Computed values

| Crystal | System | Theory | Remark | Isotropic ⁵⁵Mn HFC a_iso [MHz] | Axial hyperfine constant b(⁵⁵Mn) (A∥ = A_iso + 2b) [MHz] |
|---|---|---|---|---|---|
| gallium nitride | Zn(Ga)–Mn(Ga) complex, charge +1, spin 1, about Cs symmetry, nucleus: Mn with 4 N at 1.75 to 1.83 Å, part of the defect and with the most spin | PBEsol on HSE06 geometries | transition-metal guests' couplings missed their lab check; the orbital term is left out, and may be large | -84.3 | -13.2 |